Calculated properties

crystal; case; method; remark; result
amorphous SiO2 with 4.1 OH/nm²; "band of the Si-O stretch of OH bonded to Si (mixed with the motion of the slab's own bonds; the lower in wavenumber of 2 such; one mode per cell) at the reacting site before the step O-H* + SiPh(OMe)3 → O-SiPh(OMe)2* + MeOH, 1.5 nm² cell"; r²SCAN+rVV10; one small patch, and a learned potential made the glass; "average bond length for the stretching mode 1.633 Å; Cartesian harmonic force constant k coupling the two atoms along their bond 25.9 eV/Å²"
amorphous InGaZnO4; "In atom (bonded to 5 O; to 6 O without the defect; 1.96 Å from the defect) at an O vacancy (charge 0; the missing O was bonded to 3 In and 1 Ga; nearest metals Ga at 1.8 Å, In at 2.0 Å, In at 2.3 Å, In at 2.6 Å and Ga at 3.6 Å)"; HSE06 on r²SCAN geometries; "such values missed their lab check, which had only other elements; a learned potential made the glass; it may ionize in a larger cell"; nuclear quadrupole interaction constant C_Q(¹¹⁵In) 94 MHz